wurtzite aluminum monophosphide, (11-20) plane strained biaxially by -1.2% by GFN1-xTB (tight binding) -> strain energy 2.673 meV/atom, average of the two in-plane principal stresses (tension taken as positive) -1.672 GPa
calcium lead fluoride CaPbF4 (R-3m), (0001) plane strained biaxially by +1% by PET-MAD-S 1.6 (machine-learned potential) -> strain energy 1.085 meV/atom, average of the two in-plane principal stresses (tension taken as positive) 1.119 GPa
BST 50/50 (P4/mmm), (110) plane strained biaxially by -1% by r²SCAN -> strain energy 3.365 meV/atom, average of the two in-plane principal stresses (tension taken as positive) -4.061 GPa
Ge2Si4W3 (Fmm2), (010) plane strained biaxially by +1.6% by GGA-PBEsol -> strain energy 11.55 meV/atom, average of the two in-plane principal stresses (tension taken as positive) 7.993 GPa
sodium mercury iodide Na2HgI4 (I-4), (001) plane strained biaxially by +2% by PET-OMat-S (machine-learned potential) -> strain energy 0.816 meV/atom, average of the two in-plane principal stresses (tension taken as positive) 0.141 GPa
indium gallium aluminum nitride InGaAl6N8 (Pm), -1.2% strain applied along the [010] axis by GGA-PBEsol -> strain energy 1.506 meV/atom, stress along the uniaxial loading direction (positive for tension) -3.534 GPa
yttrium scandium indium nitride YSc2In3N6 (C2/m), -0.8% strain applied along the [010] axis by PET-OMAD-S (machine-learned potential) -> strain energy 0.619 meV/atom, stress along the uniaxial loading direction (positive for tension) -2.111 GPa
AlGaZnO4 (R3m), +3% uniaxial strain along [11-20], other dimensions held by GGA-PBE -> strain energy 6.969 meV/atom, stress along the uniaxial loading direction (positive for tension) 7.130 GPa
indium gallium aluminum arsenide InGa2AlAs4 (R3m), -3% [0001] uniaxial strain, lateral dimensions fixed by PET-MAD-S 1.6 (machine-learned potential) -> strain energy 9.141 meV/atom, stress along the uniaxial loading direction (positive for tension) -4.110 GPa
Zn-Cu compound ZnCu2 (I4/mmm), (001) plane strained biaxially by +1% by GGA-PBE (remark: doubtful) -> strain energy 0.221 meV/atom
Ru-Co-Ni-Al compound RuCoNiAl6 (P-3m1), (0001) plane strained biaxially by +1% by PET-OMat-S (machine-learned potential) -> strain energy 1.521 meV/atom, average of the two in-plane principal stresses (tension taken as positive) 1.540 GPa
IrCoNi2Si4 (Pm), +3% biaxial strain in the (001) plane, other dimensions held by GFN1-xTB (tight binding) (remark: doubtful: it relaxed to a cell whose proportions differ from the given one's by over 8%) -> strain energy 21.57 meV/atom, average of the two in-plane principal stresses (tension taken as positive) 7.573 GPa
Ba2H3NO6 (P-62m), +1% strain applied along the [0001] axis by PET-MAD-S 1.6 (machine-learned potential) -> strain energy 0.338 meV/atom, stress along the uniaxial loading direction (positive for tension) 0.816 GPa
ordered Ge1.5Si1.5N4 (Pm), (100) plane strained biaxially by +1.5% by PET-MAD-S 1.6 (machine-learned potential) -> strain energy 6.216 meV/atom, average of the two in-plane principal stresses (tension taken as positive) 5.802 GPa
AuAg2Bi2 (Cmce), +2.4% biaxial strain in the (100) plane by PET-OMAD-S (machine-learned potential) -> strain energy 7.131 meV/atom, average of the two in-plane principal stresses (tension taken as positive) 1.842 GPa
GeSiO4 (Cmmm), -1.5% biaxial strain in the (001) plane by GGA-PBE -> strain energy 5.020 meV/atom, average of the two in-plane principal stresses (tension taken as positive) -6.225 GPa
HfO3TeZr, sheet, uniaxial strain of -1% parallel to the shortest primitive vector by GGA-PBE -> strain energy 1.051 meV/atom, in-plane uniaxial stress (+ tensile, − compressive) -1.423 N/m
platinum palladium nickel silicide Pt2PdNiSi4 (Pm), (100) plane strained biaxially by +1.2% by MACE-MPA-0 (machine-learned potential) -> strain energy 3.355 meV/atom, average of the two in-plane principal stresses (tension taken as positive) 3.058 GPa
Ge3Si (R3m), -3% biaxial strain in the (10-10) plane by Tersoff (force field) -> strain energy 23.47 meV/atom, average of the two in-plane principal stresses (tension taken as positive) -5.967 GPa
Ru5Rh (P-3m1), +1.2% biaxial strain in the (0001) plane by PET-OMat-S (machine-learned potential) -> strain energy 7.092 meV/atom, average of the two in-plane principal stresses (tension taken as positive) 6.503 GPa
ordered InP0.75As0.25 (Amm2), under +4.5% shear between [100] and [001] by GGA-PBE -> strain energy 6.621 meV/atom, tangential stress 1.724 GPa
BN2Sc (C2/m), (001) plane strained biaxially by +2.4% by SevenNet-l3i5 (machine-learned potential) -> strain energy 13.78 meV/atom, average of the two in-plane principal stresses (tension taken as positive) 9.115 GPa
ordered W0.5Mo0.5Al5 (P312), (0001) plane strained biaxially by -2% by EAM (force field) -> strain energy 6.533 meV/atom, average of the two in-plane principal stresses (tension taken as positive) -3.281 GPa
TaNbO5 (Pm), +1.5% uniaxial strain along [001], other dimensions held by CHGNet 0.3.0+D3(BJ) (machine-learned potential) (remark: doubtful) -> strain energy 2.728 meV/atom, stress along the uniaxial loading direction (positive for tension) 4.151 GPa